DFT results

## Ca2SnO4(010) (Pbam) covered by WN(0001) (P-6m2)
r2SCAN+rVV10 with HSE06 band edges results
remark: this method failed a lab check: a barrier's change between two metals on one substrate
barrier height Φ_Bn: 0.85 eV
barrier height Φ_Bp: 3.62 eV

## interfacial La_Ni in NiSi2(001)/Si(001), 1.69×10¹⁴ per cm²
DFT-HSE06 results
remark: another sort of site lies lower; the Fermi level reaches a band edge; a lone dopant may differ; an idealized interface; the same calculation in r2SCAN failed its lab check
Schottky barrier height for electrons: -0.03 eV
Schottky barrier height to p-type material, φ_Bp: 1.18 eV

## TiCr2 on an InGaP2(110) substrate
r2SCAN with HSE06 band edges results
remark: this method failed its lab check
barrier height Φ_Bn: 0.96 eV
barrier height Φ_Bp: 0.78 eV

## a-Lu0.6Hf0.4O1.7/GaN stack
r2SCAN with hybrid band edges results
remark: a learned potential made the glass; this method failed a lab check: barrier for electrons
ΔE_c (Lu0.6Hf0.4O1.7 relative to GaN): 1.652 eV

## TaB on a H-terminated diamond(001) substrate
r2SCAN with HSE06 band edges results
remark: this method failed its lab check
barrier height Φ_Bn: 4.90 eV
barrier height Φ_Bp: 0.40 eV

## a-Al0.6Si0.4O1.7/GaAs stack
r2SCAN with hybrid band edges results
remark: a learned potential made the glass; this method failed its lab check
ΔE_c (Al0.6Si0.4O1.7 relative to GaAs): 2.93 eV
ΔE_v (GaAs relative to Al0.6Si0.4O1.7): 3.979 eV

## Ca4Bi2O(001) (I4/mmm) covered by La(0001) (P6_3/mmc)
r2SCAN+rVV10 with HSE06 band edges results
remark: this method failed a lab check: a barrier's change between two metals on one substrate
barrier height Φ_Bn: -0.08 eV
barrier height Φ_Bp: 1.01 eV

## Ta2AlC on a diamond(111) substrate
r2SCAN with HSE06 band edges results
remark: this method failed its lab check
barrier height Φ_Bn: 4.50 eV
barrier height Φ_Bp: 0.80 eV